DFT results

[HSE06-D3(BJ) on r2SCAN+rVV10 geometries] bilayer of GaSe-type Ga2SSe (Se-Ga-Ga-S from the bottom) on H-MoTe2 in AbA CbbC stacking, sites lettered from the bottom, anions in capitals, strained to a common lattice (remark: not checked against measurements): electrostatic potential difference (vacuum above minus vacuum below) = -156.6 mV
[transition-state theory on r2SCAN+rVV10] W(110) (clean surface), HfI4 adsorbed on a full inhibitor layer of trimethoxy(propyl)silane (bound by Si(nPr)(OMe)3 → SiC5H13O2* + CH2O* + ½ H2; 2.0 per nm²), 1.48 nm² cell (remark: not checked against measurements; with estimated vibrations): Arrhenius activation energy E_a,des for desorption of the intact molecule, T = 250 °C = 0.61 eV, log10(ν_des / s⁻¹) for desorption of the intact molecule at 250 °C = 17.8, 150 °C rate constant for desorption as the intact molecule, as log10(k/s⁻¹) = 10.5, 250 °C rate constant for desorption as the intact molecule, as log10(k/s⁻¹) = 11.9, 350 °C rate constant for desorption as the intact molecule, as log10(k/s⁻¹) = 12.8